DFT results

According to PBE, a sheet of GeSb2Se4 (remark: doubtful: the gap is so narrow that the bands may be crossed or inverted) has a calculated E_gap of 0.09 eV.
At the RPBE level, PbSiCSe (R3m) (at 2 GPa) shows a volume of 24.1 Å^3/atom.
At the PBE level, MgGeO₃ (R32, #155) (+0.8% biaxial strain in the (11-20) plane) shows an energy relative to the unstrained structure of 1.154 meV per atom and an average in-plane stress (tensile positive) of 2.593 GPa.
At the PET-OMat-S (machine-learned potential) level, RuPdNi₂Ge₄ (Pm, #6) (-0.75% biaxial strain in the (001) plane) shows a volume of 14.7 Å^3/atom.
At the HSEsol level, In3GaTe4 (I422) (+3% biaxial strain in the (110) plane) shows a calculated E_gap of 0.50 eV.
According to r2SCAN, MoCo2Ge (Fm-3m) has a net spin moment of 1.00 μB per atom.
At the r2SCAN level, BaPbSn₂O₆ (P4/mmm, #123) (+1.6% uniaxial strain along [110]) shows a volume of 14.0 Å^3/atom.
According to r2SCAN, tetragonal Mo₂B (I4/mcm, #140) (-1% biaxial strain in the (001) plane) has a lattice strain perpendicular to the (001) planes of 0.907 %.